Simulation summary

r2SCAN gives an O atom (bonded to 2 Ga and 2 Zn; 2.30 Å from the defect) at an O vacancy holding one H (charge +1; as H on metal; the missing O was bonded to 1 Ga and 2 Zn; nearest metals Ga at 1.5 Å, Zn at 2.0 Å, Zn at 2.6 Å, Ga at 2.9 Å and Ga at 2.9 Å) in a-InGaZnO4 (cooling rate 3 K/ps) (remark: not checked against measurements; a learned potential made the glass; includes a lasting rearrangement of the glass; without the cell's charged background, about 0.2 eV higher per unit of positive charge; with the core hole its sign may differ) an initial-state ΔBE(O 1s) vs. the O mean in the defect-free film of 0.93 eV and an O 1s BE shift (initial state only, same atom, defective minus pristine) of 0.21 eV.